We ran r2SCAN+rVV10 on Ra11Sb10 (Immm) and found that its net moment is 0.0 μB/atom.

We ran HSE06+D3 on InSb<sub>3</sub>S<sub>6</sub> (Cmc2<sub>1</sub>, #36) and found that its net moment is 0.0 μB/atom.

We ran r2SCAN on LaGeSi (I4<sub>1</sub>md, #109) and found that its net moment is 0.0 μB/atom.

We ran r2SCAN on Hf<sub>2</sub>BBi (P6<sub>3</sub>/mmc, #194) and found that its net moment is 0.0 μB/atom.

We ran r2SCAN on Sc<sub>3</sub>PdSi<sub>3</sub> (Pnma, #62) (remark: the magnetic order is undecided) and found that its net moment is 0.0 μB/atom.

We ran r2SCAN on Mn<sub>2</sub>Ru<sub>3</sub>Al<sub>6</sub> (I4/mmm, #139) and found that its net moment is 0.0 μB/atom.

When Cu<sub>5</sub>Ga<sub>9</sub>Se<sub>16</sub> (P-4m2, #115) is calculated with r2SCAN, the net moment is 0.0 μB/atom.

We ran r2SCAN+rVV10 on Hg11Tl (P6/mmm) and found that its net moment is 0.0 μB/atom.